Calculated properties

Task: estimate the r2SCAN+rVV10 result for the reaction O-H* + O-Ta(NtBu)(NEt2)2* → (O)2Ta(NtBu)(NEt2)* + HNEt2 (later ligand exchange; following O-H* + Ta(NtBu)(NEt2)3 → O-Ta(NtBu)(NEt2)2* + HNEt2; the grafted Ta is bonded to one O of the surface) on amorphous Ta2O5 with 4.7 OH per nm² (1.27 nm² cell) (remark: may be largely strain; one patch of a glass that a learned potential made; other bonds change too; the starting surface has a lower form).
Answer: Ta–O distance for the bond formed in the reaction, in the product 1.93 Å